Computed values

rev-vdW-DF2 predicts that a subsurface O interstitial in RuAl(110) (Al/Ru termination) (weakest-bound of 4 O_ads per cell (5.3 nm⁻²) taken to its lowest-energy O_sub site ≤ 2.15 Å deep, the rest remaining O_ads) (remark: this method missed its lab check on pure metals) has a ΔE relative to on-surface O of 1.49 eV.
RPBE on rescaled rev-vdW-DF2 geometries gives O occupying interstitial sites beneath the TiN(100) surface (weakest-bound O at 9.8 atoms/nm² (7/cell), most stable site at 2.15–4.3 Å depth, others still adsorbed) (remark: the same calculation in rev-vdW-DF2 missed its lab check on pure metals; metastable, as a structure with a displaced host atom lies over 1 eV lower; reference state: metastable, as a structure with a displaced host atom lies over 1 eV lower) a ΔE relative to on-surface O of 3.11 eV.